With DFT-LDA, we obtain for MoTaSi2C4 [P3m1, #156] a N(E) within ~0.2 eV of E_F of 0.447 states/eV per atom.

Calculations on Pt3PdCo4 [P4mm] (spins ferromagnetic) with PBEsol+SOC yield a N(E) within ~0.2 eV of E_F of 1.029 states/eV per atom, a maximum site-projected spin moment of 1.839 Bohr magnetons and a maximum absolute m_orb over all atomic sites of 0.078 Bohr magnetons.

With DFT (PBEsol), we obtain for Al3Au5 [P4/mmm, #123] a N(E) within ~0.2 eV of E_F of 0.229 states/eV per atom.

With DFT (PBEsol), we obtain for ZnCuCoMg [Pmmm, #47] a N(E) within ~0.2 eV of E_F of 0.507 states/eV per atom and an average band velocity magnitude at E_F of 3.619 10⁵ m/s.

With r2SCAN+rVV10, we obtain for Cu4GeTe5 [R-3m, #166] (using the Sn4GeTe5 cell parameters) (remark: doubtful) a N(E) within ~0.2 eV of E_F of 0.719 states/eV per atom.

With r2SCAN meta-GGA, we obtain for Au3RuLa4 [Pmm2, #25] a N(E) within ~0.2 eV of E_F of 0.708 states/eV per atom.

With DFT (PBEsol), we obtain for PbCr5 [Cmmm, #65] a N(E) within ~0.2 eV of E_F of 0.648 states/eV per atom.

Calculations on Al3Co4Ti [P4/mmm, #123] (biaxial ε_∥ = -2.4%, (110) plane) with r2SCAN meta-GGA yield a N(E) within ~0.2 eV of E_F of 0.621 states/eV per atom, an energy relative to the unstrained structure of 18.21 meV/atom and a mean in-plane stress (negative in compression) of -10.39 GPa.